Calculations on Cd4HgMgSe4Te2 (space group No. 31) (SL with (m, n) = (2, 2)) with PBEsol+D3 yield an electron effective mass of 0.06 electron masses.

With DFT (r2SCAN), we obtain for Nb6TeS (space group P-3) (3 + 3 superlattice) a formation energy of -0.21 eV per atom.

With DFT (r2SCAN), we obtain for AlCrNbV (space group No. 40) a density of 6.424 g/cm³, a mean distance to the nearest neighbour of 2.461 Å, a lattice constant a of 4.910 Å, a lattice constant b of 6.641 Å, a lattice constant c of 7.066 Å and a mean distance from Cr to its 14 nearest neighbours of 2.838 Å.

With SCAN+rVV10, we obtain for CNbZr (space group No. 164) (SL with (m, n) = (2, 2)) a density of states within about 0.4 eV of the Fermi level of 0.686 states/eV per atom.